## Ni$_2$Al$_3$ intermetallic in P-3m1, trigonal, oxygen atoms inserted at random interstitial positions, 6.0 per 100 lattice sites, begun near sites of Ni, with those atoms pushed between the sites instead
LDA on PBEsol geometries results
remark: not fully relaxed
energy change per interstitial atom on starting instead at the ML-potential-chosen site: 0.90 eV
per-interstitial energy change if relaxed from the site found by a DFT search instead: 0.66 eV

## NiSi in Pnma, randomly placed interstitial C atoms, 3.1 per 100 lattice sites, begun on the site that a DFT search chose
LDA on PBEsol geometries results
remark: the interstitials may not be on their most stable site
energy change per interstitial atom on starting instead at the ML-potential-chosen site: 0.14 eV